Simulation summary

Zr(C2H4)I3/D0_23-ZrAl3(110) (Al-terminated) by rev-vdW-DF2 => zirconium–hydrogen bond length in the adsorbate 2.25 Å, longest intra-adsorbate Zr-I bond length 2.95 Å
reaction HCOOH* → HCO* + OH* on Ir(211) precovered with 1.6 acac per nm², 1.82 nm² cell, acac: acetylacetonate by optB88-vdW//rev-vdW-DF2 (remark: the same calculation in rev-vdW-DF2 missed its lab check on clean surfaces' barriers; the layer rearranges into a lower form than its reference; the layer has a lower arrangement that the search missed; counts from the reactant's rearranged layer; the top may be too high, as its layer is in a higher form than the reactant's; the search may have missed a lower arrangement of the layer) => energy barrier for the surface reaction from the adsorbed initial state 0.66 eV